Q: What does r2SCAN give for alpha-Ce3Al?
A: The reflectance (450 nm) is 60 %, the reflectance (550 nm) is 62 %, the reflectance (633 nm) is 64 % and the reflectance (650 nm) is 64 %.